Computed values

| Compound | Space group | Theory | Remark | Energy of formation [eV per atom] | lab value |
|---|---|---|---|---|---|
| tetragonal Br₂ORb₄ | No. 139 | SevenNet-0 (machine-learned potential) | - | -1.5 | - |
| orthorhombic Ba₃In₂Sn₃ | No. 63 | PBEsol | - | -0.6 | - |
| MoPt2Se5Te | Cm | r2SCAN+rVV10 | - | -0.4 | - |
| AlB2-type ZrB2 | P6/mmm | PBEsol | - | -1.1 | formation enthalpy = -322.6 kJ/mol (C32, 298 K) |
| hexagonal BiKPb | No. 186 | PBEsol | - | -0.2 | - |
| monoclinic BiS₅Sb₃Te | No. 6 | r2SCAN | doubtful: it includes the strain energy of another functional's geometry | -0.2 | - |
| Ni5Cu6 | C2/m | MS-PBEl | doubtful: it includes the strain energy of another functional's geometry | 0.1 | - |
| monoclinic Be₂Hg₈SSe₆Te₃ | No. 5 | PBEsol | - | -0.2 | - |